DFT (r2SCAN) predicts that Pd5Pt3 in R-3m, No. 166 has a states at the Fermi level of 1.69 per eV per atom.